First-principles data

Compound	System	Theory	net Bader charge of the reacting W atom at the TS [e]	net Bader charge of the reacting C atom at the TS [e]	net Bader charge of the reacting S atom at the TS [e]
pristine W(110)	reaction C2H5S* → C2H5* + S* at a full inhibitor layer of diethyl disulfide (bound by Et2S2 → 2 C2H5S*; 2.7 per nm²), 1.48 nm² supercell	r2SCAN+rVV10	0.32	-0.22	-0.74